Calculated properties

formula & symmetry & system & method & remark & result \\
\hline
ScIn$_{3}$O$_{6}$ & R3 & +3% biaxial strain in the (0001) plane & PBEsol & doubtful & energy relative to the unstrained cell 20.89 meV/atom \\
LiMn2Te4 & Fd-3m & spins ferromagnetic & r2SCAN & - & density of states within about 0.4 eV of the Fermi level 0.384 states/eV per atom; largest spin moment on one atom 3.873 μB \\
MgCo$_{3}$Zn$_{4}$O$_{8}$ & P3m1 & - & PBE+U & - & volume 12.3 Å³ per atom \\
CsTlCl3 & Fm-3m & - & PBE & - & volume 36.2 Å³ per atom \\